DFT results

formula & case & functional & remark & length of the shortest oxygen–zinc bond [Å] & max. O-Zn bond distance [Å] & length of the O-Si bond to the adsorbed species [Å] & d(H···A) of the H-bond accepted from O [Å] \\
\hline
amorphous InGaZnO₄ with a surface OH density of 6.9 nm⁻² & surface O atom (bonded to 2 Zn, and to Si of the adsorbate; accepting an H bond from O; 0.8 Å below the adsorbate-free surface's top heavy atom) beside intact adsorbed SiF4, surface coverage 0.86 nm⁻² & r2SCAN+rVV10 & one small patch, and a learned potential made the glass; the surface is metastable, as it has a lower form; a bond of the surface opens & 2.00 & 2.06 & 1.64 & 1.64 \\